Computed values

SevenNet-l3i5 (machine-learned potential) predicts that SnInW6 in Pm-3 has a bulk modulus of 206 GPa.

TM gives PtZrO4 in I4_1md a volume of 12.0 Å³/atom.

DFT-r2SCAN predicts that InAgCoSb in Pmn2_1 (remark: doubtful: it includes the strain energy of another functional's geometry) has a formation energy of 0.13 eV/atom.

RPA@PBEsol predicts that Ni2Pd in P-3m1 (remark: doubtful: it includes the strain energy of another functional's geometry) has a formation energy of 0.02 eV/atom.

DFT-r2SCAN predicts that B5Al3PSb7 in Pmm2 (uniaxial strain ∥ [100]: -2.4%) has a longest distance from P to its first shell of neighbours of 2.022 Å and a mean transverse strain of 0.532 %.

DFT-HSE06 predicts that GaCoRuTa in F-43m (+1% (111) biaxial strain) has a magnetic moment of 0.25 μB/atom.

HSE06+D3(BJ) predicts that C12H8AgN5O3 in C2 (at 3 GPa) has a calculated band gap of 3.03 eV.

PET-OMat-S (machine-learned potential) gives ZrIr2Si in Cmcm (-2.25% biaxial strain in the (010) plane) an energy relative to the unstrained cell of 20.36 meV/atom and a mean in-plane stress, positive in tension of -9.484 GPa.

SevenNet-l3i5 (machine-learned potential) predicts that Pd4MnSc5 in P4/mmm has a shear modulus (Hill average) of 23.32 GPa, a Young's modulus (Hill average) of 65.24 GPa, an elastic constant C11 of 130.2 GPa, an elastic constant C12 of 89.20 GPa, an elastic constant C13 of 96.15 GPa and an elastic constant C33 of 146.0 GPa.

DFT-r2SCAN predicts that Au4FeV in Cmmm has a magnetic moment of 0.39 μB/atom.

DFT-PBEsol predicts that barium orthosilicate in P2_1/m (-3.6% (100) biaxial strain) has a mean in-plane stress, positive in tension of -3.355 GPa.

rev-vdW-DF2 gives Sn2MgI6 in C2/m a hole mass (harmonic mean over directions) of 1.099 m_e.

BEEF-vdW predicts that NiCu4S5 in I-4 has a volume of 17.9 Å³/atom.

HSEsol gives SnSb3 in R-3m (+2% uniaxial strain along [11-20]) a calculated band gap of 0.00 eV.

DFT-HSE06 gives CdBiAsO5 in P-1 (+3% biaxial strain in the (001) plane) a calculated band gap of 4.43 eV.

PET-OMat-S (machine-learned potential) predicts that Cu3AsSe4 in P-43m has a formation energy of -0.15 eV/atom. As measured, Cu3AsSe4 (I-42m) has a formation enthalpy of -157.2 kJ/mol (298 K, EMF).

DFT-PBEsol predicts that Cu3Ni2 in Immm (-1% (100) biaxial strain) has a volume of 10.7 Å³/atom.

DFT-HSE06 gives HgSn4PbSe6 in P2/m (+3% biaxial strain parallel to (010), zero out-of-plane strain) a density of states within about 0.4 eV of the Fermi level of 0.107 states/eV per atom.

HSE06+D3 predicts that C8H4N2Se2 in P2_1/c (at 1.5 GPa) has a calculated smallest direct gap of 3.593 eV.

DFT-HSE06 gives ScO2 in C2/m (-2.4% biaxial strain in the (001) plane) (remark: doubtful: the k-points may have missed a band edge, or a crossing of bands) an electron effective mass of 1.34 m_e.

r2SCAN+D3(BJ) gives hexagonal gallium(II) sulfide (uniaxial strain ∥ [11-20]: -1.5%) a hole mass (harmonic mean over directions) of 0.483 m_e, an energy relative to the unstrained cell of 1.920 meV/atom and a uniaxial stress, positive in tension of -1.840 GPa.

DFT-HSE06 gives NiAs-type IrSn in P63/mmc (remark: doubtful: it includes the strain energy of another functional's geometry) a formation energy of -0.35 eV/atom.

TASK gives BiFeTe in P2_1/c a hole mass (harmonic mean over directions) of 0.743 m_e.

rVV10 predicts that C5H5FIN in P21/m (remark: doubtful) has a hole mass (harmonic mean over directions) of 2.140 m_e.